monoclinic Hf2TaNbCr2N6 [No. 5] by PBEsol -> mean distance from Nb to its 6 nearest neighbours 2.203 Å, mean distance from Ta to its 6 nearest neighbours 2.169 Å